{"formula": "polar orthorhombic (Pca21) HfO2 with Al on 6.25% of the cation sites and Mo on 3.12% of the cation sites", "case": "stress-free, one quasi-random Hf29Al2MoO64 cell, single domain, axis 1 the long one and 3 along the polarization as counted from fluorite", "xc": "LDA", "remark": "not checked against measurements", "stiffness tensor element c11 [GPa]": 378, "stiffness tensor element c22 [GPa]": 400, "stiffness tensor element c33 [GPa]": 397, "stiffness tensor element c23 [GPa]": 135, "stiffness tensor element c13 [GPa]": 115, "stiffness tensor element c12 [GPa]": 146}
{"formula": "the reaction CH3CH2OH* → CH3CHOH* + H* on Rh(111) precovered with 1.9 (EtCp) per nm²", "case": "1.57 nm² cell", "xc": "harmonic transition-state theory on RPBE//rev-vdW-DF2", "log10 of the site-normalized backward rate constant in s⁻¹ at unit coverages, 300 °C": 7.8}
{"formula": "amorphous In-Ga mixed oxide with a molar In-to-Ga ratio of 1:5", "case": "Ga atom (bonded to 4 O; 3.64 Å from the defect) at an O vacancy holding one H (charge +1; as H on metal; the missing O was bonded to 3 Ga; nearest metals Ga at 1.8 Å, Ga at 1.9 Å, Ga at 2.2 Å, Ga at 3.6 Å and Ga at 3.8 Å)", "xc": "LAK on r2SCAN geometries", "remark": "such values missed their lab check; a learned potential made the glass", "quadrupole interaction constant C_Q of the ⁷¹Ga nucleus [MHz]": -20.2}
{"formula": "4H-carborundum", "sg": "No. 186", "case": "C self-interstitial neighboring a C self-interstitial (C(i)–C(i)), total magnetization (μB): 1 for q = +1, 0 for q = 0", "xc": "r2SCAN + one-dimensional multiphonon theory with HSE06 coupling", "remark": "other routes probably dominate; such values missed their lab check badly, and real capture can be far faster", "direct multiphonon electron capture cross-section at room temperature, charge state +1 [cm²]": 2e-21}
{"formula": "amorphous Ga-Zn mixed oxide with a molar Ga-to-Zn ratio of 1:1", "case": "Zn atom (bonded to 4 O at 1.91 to 2.05 Å), quenched structure 7, no defects", "xc": "r2SCAN with semicore states", "remark": "such values missed their lab check; a learned potential made the glass", "C_Q(⁶⁷Zn) [MHz]": 17.4}
{"formula": "free-standing Hf0.5Zr0.5O2 slab (parent phase: monoclinic P21/c, orientation: (-111), cation layers: 6)", "case": "Hf and Zr in alternate planes, 2×1 cell, bare, doped with 2 La for Hf and 1 O vacancy per 88 Å² cell, dopants in the outermost cation layer", "xc": "r2SCAN on r2SCAN+rVV10 geometries", "remark": "the same calculation in r2SCAN+rVV10 missed its lab check", "dopant segregation energy (mid-film reference, negative when segregation is favored) [eV per La]": -1.791}
{"formula": "amorphous In-Ga-Zn-O (In:Ga:Zn = 3:1:1)", "case": "O atom (bonded to 1 In, 2 Ga and 1 Zn; 3.86 Å from the defect) at interstitial H (charge -1; as H on metal; nearest metals In at 1.8 Å, In at 2.3 Å, In at 2.7 Å, In at 3.0 Å and Ga at 3.2 Å)", "xc": "r2SCAN", "remark": "not checked against measurements; a learned potential made the glass; usually not the lowest form at this charge; without the cell's charged background, about 0.2 eV higher per unit of positive charge; with the core hole its sign may differ", "initial-state O 1s core-level binding energy shift relative to the O average in the defect-free film [eV]": 0.17, "initial-state O 1s core-level binding energy shift relative to the same atom in the defect-free structure [eV]": -0.05}
{"formula": "clean Cu2O(111) surface", "case": "C atom (in C2H5; bonded to 3 H and C) of reacted GaEt3 (split into C4H10Ga (on O) and C2H5CuO (with CuO from the slab, with no bond to the surface)), coverage = 0.81/nm2", "xc": "r2SCAN+rVV10", "remark": "another termination may be more stable; the surface is metastable, as it has a lower form; includes a rearrangement of the slab; other products may be lower", "shortest C–H bond [Å]": 1.09, "longest C–H bond length [Å]": 1.10, "C–C bond length [Å]": 1.51, "vertical offset Δz from the highest non-H atom of the pre-adsorption surface [Å]": 2.1}
{"formula": "amorphous In-Ga-Zn oxide (In:Ga:Zn = 5:1:3)", "case": "In atom (bonded to 5 O and 1 H; to 6 O without the defect; 1.89 Å from the defect) at interstitial H (charge -1; as H on metal; nearest metals Zn at 1.7 Å, In at 1.9 Å, Zn at 2.6 Å, In at 3.2 Å and In at 3.3 Å)", "xc": "LAK on r2SCAN geometries", "remark": "such values missed their lab check, which had only other elements; a learned potential made the glass; usually not the lowest form at this charge; includes a lasting rearrangement of the glass", "C_Q(¹¹⁵In) [MHz]": 178}
{"formula": "Ni", "sg": "Fm-3m", "case": "in tension along [100], other stresses relaxed", "xc": "PBEsol", "remark": "past the first instability in PBEsol", "effective elastic modulus of the slowest sound wave at tensile strain ε = 15% [GPa]": -0.6, "effective elastic modulus of the slowest sound wave at tensile strain ε = 17.5% [GPa]": -6.6, "effective elastic modulus of the slowest sound wave at tensile strain ε = 20% [GPa]": -11.5, "effective elastic modulus of the slowest sound wave at tensile strain ε = 30% [GPa]": -23.9}
{"formula": "Ir(100) with adsorbed CH3CH2CH", "xc": "rev-vdW-DF2", "Bader charge on the adsorbate (net) [e]": -0.13, "ΔΦ upon adsorption (1 adsorbate per 1.19 nm²) [eV]": -0.43, "ω_max of the adsorbate (harmonic) [cm⁻¹]": 3015}
{"formula": "layered hexagonal (held flat) Al0.67Sc0.33N with Zn on 2.08% of the cation sites and Hf on 2.08% of the cation sites", "case": "stress-free, one quasi-random Al30Sc16HfZnN48 cell", "xc": "HSE06 on r2SCAN+rVV10 geometries", "remark": "this method missed its lab check", "calculated E_gap (counting any defect levels) [eV]": 2.83}